clean Ru(0001), reaction [C6H17N2Si]* + CoCp2 → C5H5* + [C6H17N2Si]Co(C5H5)* (CoCp2 = bis(cyclopentadienyl)cobalt) at a full inhibitor layer of bis(dimethylamino)dimethylsilane (bound by SiMe2(NMe2)2 → SiC6H17N2* + ½ H2; 1.9 per nm²), surface cell area 1.57 nm², p = 10 Pa by transition-state theory on r2SCAN+rVV10 (remark: not checked against measurements; from a constrained structure, not a true saddle; the final products' energy is unknown; with estimated vibrations) => log10(net TOF / s⁻¹) at 150 °C, without competing reactions -19.2, log10(net TOF / s⁻¹) at 250 °C, without competing reactions -15.7, log10(net TOF / s⁻¹) at 350 °C, without competing reactions -13.3
amorphous SiO2 with 4.1 OH per nm², reaction O-H* + Ru(EtCp)2 → O-Ru(EtCp)* + EtCpH (Ru(EtCp)2 = bis(ethylcyclopentadienyl)ruthenium) at a full inhibitor layer of (tert-butyl)(dimethylamino)dimethylsilane (bound by SiMe2(tBu)(NMe2) + H* → SiC6H15* + C2H7N; 2.1 per nm²), 1.45 nm² cell, gas at 10 Pa by transition-state theory on ωB97M-V//r2SCAN+rVV10 (remark: not checked against measurements; an unconfirmed saddle; one patch of a glass that a learned potential made; the separated products may be too high; the slab has a lower form; with estimated vibrations) => log10(net TOF / s⁻¹) at 150 °C, without competing reactions -23.2, log10(net TOF / s⁻¹) at 250 °C, without competing reactions -19.4, log10(net TOF / s⁻¹) at 350 °C, without competing reactions -16.8
amorphous Al2O3 with 7.2 F per nm², reaction F* + Hf(MeCp)2Me(OMe) → Me* + Hf(MeCp)2F(OMe) (Hf(MeCp)2Me(OMe) = methoxo(methyl)bis(methylcyclopentadienyl)hafnium), 2.22 nm² cell, gas at 10 Pa by transition-state theory on rev-vdW-DF2//r2SCAN+rVV10 (remark: this method missed its lab check on sticking probabilities; a lower path may exist; an unconfirmed saddle; one patch of a glass that a learned potential made; other bonds change too; the slab has a lower form; with estimated vibrations) => log10(net TOF / s⁻¹) at 150 °C, without competing reactions -5.4, log10(net TOF / s⁻¹) at 250 °C, without competing reactions -2.1, log10(net TOF / s⁻¹) at 350 °C, without competing reactions -1.5, log10(net TOF / s⁻¹) at 450 °C, without competing reactions -1.9
clean W(110), reaction HfI4 → HfI3* + I* at a full inhibitor layer of (dimethylamino)trimethylsilane (bound by SiMe3(NMe2) → SiC5H14N* + ½ H2; 2.0 per nm²), surface cell area 1.48 nm², p = 10 Pa by transition-state theory on rev-vdW-DF2//r2SCAN+rVV10 (remark: not checked against measurements; from a constrained structure, not a true saddle; the inhibitors move aside, over an unknown barrier; the rate leaves out the wait in a deeper state, so may be far too fast; the top may be a constrained point on the way into the layer; with estimated vibrations) => log10(net TOF / s⁻¹) at 150 °C, without competing reactions 0.3, log10(net TOF / s⁻¹) at 250 °C, without competing reactions -0.4